{"compound": "HfO2 with the monoclinic P21/c structure and dual cation substitution by La (12.5%) and Ta (12.5%)", "system": "fully relaxed, single Hf24La4Ta4O64 SQS", "method": "r2SCAN+rVV10", "remark": "not checked against measurements", "shortest edge of the pseudocubic cell [Å]": 5.143, "middle edge of the pseudocubic cell [Å]": 5.261, "longest edge of the pseudocubic cell [Å]": 5.268}
{"compound": "gadolinium–titanium co-doped tetragonal HfO2 (P42/nmc), on 12.5% and 6.25% of cation sites respectively, with 3.12% of O sites vacant as compensation", "system": "fully relaxed, single Hf26Gd4Ti2O62 SQS", "method": "r2SCAN", "remark": "not checked against measurements; the tetragonal cell is distorted, and is tetragonal only on average; nearer to cubic than to tetragonal", "shortest edge of the pseudocubic cell [Å]": 5.117, "middle edge of the pseudocubic cell [Å]": 5.130, "longest edge of the pseudocubic cell [Å]": 5.145}